Simulation summary

aqueous-phase rupture of the Si–N linkage in Si(CH2SiH3)(OH)2-NHSiH3, a cluster mimicking SiCN, by OH⁻ in the presence of N(CH3)4⁺, 3 further explicit waters, etchant at 1 mol/L, its parts already together, associative path by ωB97M-V/SMD//B3LYP-D4 (remark: this method missed its lab check) → relative Gibbs energy of the post-reaction complex (25 °C, separated reactants as zero) -36.6 kJ mol⁻¹
baddeleyite (zirconium dioxide), vacancy–Ga complex (VO–GaZr), charge 0, spin 1/2, on the O site with 3 Zr at a mean 2.09 Å, about C1 symmetry, nucleus: O with 1 Ga at 2.01 Å and 2 Zr at 2.04 to 2.07 Å, 3.67 Å from the atom with the most spin by HSE06 (remark: this charge is never the stable one) → isotropic hyperfine parameter a for ¹⁷O -20.7 MHz, A_dip(¹⁷O) (A∥ = A_iso + 2A_dip) -3.56 MHz, nuclear quadrupole coupling constant of ¹⁷O -1.42 MHz, asymmetry of the EFG tensor 0.41, spin density integrated over the atom's Voronoi cell 0.042 electrons, atomic s spin population ρs (PAW sphere) 0.002 electrons
amorphous HfO2 with one added Pt atom, charge +3, mean over cells' lowest sites by r2SCAN (remark: this method missed its lab check; a learned potential made the glass) → first-neighbour distance of the Pt atom 1.97 Å
a regular C-C bond with added NH near the interface of SiO2 on the polar faces of 4H-SiC (model 4), 1.1 Å into the 4H-SiC from interface 1, the Si face, (0001), of 4H-SiC against SiO2 by r2SCAN (remark: one site in one model; the defect moves or rebonds away from this site; this method missed its lab check) → N–H separation at charge state 0 1.009 Å, harmonic wavenumber of the N-H stretching vibration for charge state 0 3570 1/cm, anharmonic ν̃(N–H) stretch, charge state 0 3423 1/cm, harmonic N–deuterium stretch wavenumber, q = 0 2608 1/cm, anharmonic N-D stretch wavenumber at charge state 0 2529 1/cm
fluorinated m-HfO2(-111), F areal density 18.3 × 10¹⁴ cm⁻², ligand transfer F* + CCl4 → Cl* + CFCl3, which hands Cl to a top Hf atom (originally bonded to 5 F and 3 O), 1.31 nm² cell by transition-state theory on rev-vdW-DF2//r2SCAN+rVV10 (remark: r2SCAN+rVV10 missed its lab check on barriers; a lower path may exist; the products lie above the transition state; the starting site has a lower form; the surface is metastable, as it has a lower form) → log10 of the gas-surface reaction rate per open site in s⁻¹ at 1 Torr and 150 °C, gas phase as the initial state -8.3, log10 of the gas-surface reaction rate per open site in s⁻¹ at 1 Torr and 250 °C, gas phase as the initial state -6.4, log10 of the gas-surface reaction rate per open site in s⁻¹ at 1 Torr and 350 °C, gas phase as the initial state -5.1, log10(k/s⁻¹) from the adsorbed state at 150 °C -1.1, log10(k/s⁻¹) from the adsorbed state at 250 °C 1.4, log10(k/s⁻¹) from the adsorbed state at 350 °C 3.1
the reaction HCHO* → CH2* + O* on Ru(0001) precovered with 5.9 C2H5 per nm², 1.02 nm² cell by RPBE//rev-vdW-DF2 → transition-state destabilisation relative to the clean surface, both energies referenced to the gas (positive = less stable) 0.84 eV
OH-terminated α-Al2O3(1-102) with terminal and bridging OH densities of 4.1 and 4.1 nm⁻², respectively, O atom (in C5H7O2; bonded to C, and to Al of the surface; accepting an H bond from O; O-C 1.28 Å, O-surface Al 1.99 Å) of reacted acetylacetone (enol) (split into C5H7O2 (on Al) and H (on O)), coverage 0.82 per nm² by r2SCAN+rVV10 (remark: other products may be lower) → H···A contact length of the accepted hydrogen bond (D = O) 1.51 Å, height z (z = 0 at the top heavy atom of the adsorbate-free surface) 0.0 Å
rhombohedral perovskite LAO, Si interstitial migration, path: the lowest for long-range travel, charge 0 by r2SCAN (remark: depends on the cell's size; not checked against measurements) → migration energy ΔEm 1.54 eV
the reaction AlH3(N(CH3)3)* → AlH2(N(CH3)3)* + H* on Al/Ir-terminated IrAl(110) precovered with 15.6 Ir per nm², 1.02 nm² cell by rev-vdW-DF2 → transition-state Al–H bond length for the bond being broken 2.50 Å, magnitude of the TS imaginary frequency with the slab atoms held fixed 224 1/cm, Bader charge on the adsorbate in the transition state (net) 1.41 e, ΔE_ZPE‡ for the forward reaction -0.04 eV
amorphous In-Ga-Zn oxide (In:Ga:Zn = 1:1:2), O atom (neighbours Zn at 1.98 Å (which has 4 O), Zn at 2.07 Å (4 O), In at 2.14 Å (6 O), In at 2.24 Å (5 O)), defect-free, quenched sample 6, 1 eV broadening, energy scale calibrated to ZnO's measured peak by r2SCAN with a full core hole (remark: such values missed their lab check; a learned potential made the glass) → photon energy at which the O K-edge absorption cross section first reaches 0.25 Mb 531.63 eV, intensity-weighted mean energy of the O K-edge absorption (528–548 eV) 538.28 eV, energy position of peak 1 of 4 in the O K-edge X-ray absorption near-edge structure 533.8 eV, energy of the 2nd of 4 maxima in the oxygen K-edge X-ray absorption spectrum 536.5 eV, O K-edge XANES peak position (peak 3 of 4) 544.4 eV, X-ray absorption peak energy Ep (O K edge, 4th of 4 peaks) 547.2 eV
rock salt AlN with Zn on 8.33% of the cation sites and Ge on 8.33% of the cation sites, stress-free, one quasi-random Al40Zn4Ge4N48 cell by r2SCAN (remark: the same calculation in r2SCAN+rVV10 missed its lab check) → relative energy (wurtzite phase = 0) 438.9 meV per formula unit
bixbyite indium(III) oxide, vacancy–Ga complex (VIn–GaIn), in its lowest form at each charge by DD-r2SCAN (remark: its two charges lie on unlike sites or axes; not checked against measurements) → (3−/1−) defect level above the top of the valence band 2.69 eV, pressure derivative of the (-1/-3) level position above the valence-band maximum 28 meV/GPa, pressure coefficient of the depth of the (-1/-3) charge transition level below the conduction band edge 7 meV/GPa
gallium nitride (P63mc), Ga knock-on, wurtzite structure, bonded to 4 N, 192-atom cell at 0 K, kicked about 3° off [0001], 3° from pointing at a bonded neighbour, on a line that passes 0.1 Å from the N atom 1.9 Å ahead by r2SCAN molecular dynamics → peak kinetic energy of any non-PKA atom (11.9 eV recoil) 4.0 eV, peak kinetic energy of any non-PKA atom (14.3 eV recoil) 4.9 eV, peak kinetic energy of any non-PKA atom (17.2 eV recoil) 6.2 eV, peak kinetic energy of any non-PKA atom (20.6 eV recoil) 7.7 eV, peak kinetic energy of any non-PKA atom (24.8 eV recoil) 9.6 eV, peak kinetic energy of any non-PKA atom (29.7 eV recoil) 11.9 eV
interstitial boron just below the copper (110) surface, 1.8 B atoms/nm², most stable site 2.15 to 4.3 Å deep by BEEF-vdW on rescaled rev-vdW-DF2 geometries (remark: the same calculation in rev-vdW-DF2 missed its lab check on pure metals) → boron absorption energy (gas reference: BH3 minus 3/2 H2, negative for exothermic uptake) 0.79 eV, relative energy vs. surface B 0.36 eV
reactant complex of Al(N(CH3)2)3 + NH2 → Al(CH3NCH2)(N(CH3)2)2 + NH3 (gas-phase abstraction), doublet by r2SCAN-D4//ωB97X-D3(BJ) (remark: not checked against measurements) → enthalpy minus the summed enthalpies of the isolated reactants, all at 298 K -205.6 kJ mol⁻¹
adsorbate-free Ir(111), C atom (in C7H9; bonded to 3 H and C) of the adsorbed product of the step Ru(EtCp)2 → Ru(EtCp)* + EtCp*, coverage 0.98 per nm² by r2SCAN+rVV10 (remark: the product may have lower forms) → shortest C–H bond 1.09 Å, longest C–H bond length 1.10 Å, carbon–carbon bond length 1.52 Å, height z (z = 0 at the top heavy atom of the adsorbate-free surface) 3.4 Å